Q: What does r²SCAN give for Zn2MgO3 (Imm2, no. 44) (at 600 K)?
A: The cubic forces at classical thermal displacements percent of harmonic is 30, the four phonon percent of heat carrying phonons scattering is 15 and the tunnelling percent of conductivity is 2.

Task: estimate the r²SCAN result for WNa6O6 (R-3, no. 148) (at 300 K).
Answer: cubic forces at classical thermal displacements percent of harmonic 20, four phonon percent of heat carrying phonons scattering 7 and tunnelling percent of conductivity 10

Task: estimate the r²SCAN result for CuSnF6 (P-1) (at 300 K).
Answer: cubic forces at classical thermal displacements percent of harmonic 20, four phonon percent of heat carrying phonons scattering 12 and tunnelling percent of conductivity 9

Q: What does r2SCAN+U give for Fe12O13 (P1) (at 300 K)?
A: The cubic forces at classical thermal displacements percent of harmonic is 19 and the four phonon percent of heat carrying phonons scattering is 5.